First-principles data

*NH₃ → *NH₂ + *H on Ir(211) predosed with fluorine to 14.6 atoms nm⁻² (1.09 nm² of surface per periodic cell) was studied in rev-vdW-DF2 (remark: the layer has a lower arrangement that the search missed; the barrier may be too high, as the path starts above the reactants' lowest state; the surface itself rearranges; the layer rearranges into a higher form than its reference, and a lower one may exist), where its N–H distance in the transition state, breaking bond equals 1.31 Å, its modulus of the imaginary harmonic frequency of the transition structure on a rigid slab equals 974 cm^-1, its net Bader charge of the adsorbate at the transition state equals 0.25 e and its zero-point energy contribution to the forward activation barrier equals -0.18 eV.
the decomposition of surface-bound (CH₃)₃CNH₂ to surface-bound (CH₃)₃CNH and H on Mo(110) with 10.7 coadsorbed NH per nm² (1.12 nm² of surface per periodic cell) was studied in rev-vdW-DF2, where its N–H distance in the transition state, breaking bond equals 1.54 Å, its modulus of the imaginary harmonic frequency of the transition structure on a rigid slab equals 1107 cm^-1, its net Bader charge of the adsorbate at the transition state equals -0.49 e and its zero-point energy contribution to the forward activation barrier equals -0.21 eV.
Within rev-vdW-DF2, the transformation of surface-bound Hf(NH)Cl₂ into surface-bound Hf(HCl)NCl on the hafnium/nitrogen-terminated (100) face of HfN is found to have a N–H distance in the transition state, breaking bond of 3.18 Å, a Cl-H bond length in the transition state (forming bond) of 1.31 Å, a modulus of the imaginary harmonic frequency of the transition structure on a rigid slab of 113 cm^-1, a net Bader charge of the adsorbate at the transition state of -0.63 e and a zero-point energy contribution to the forward activation barrier of -0.09 eV.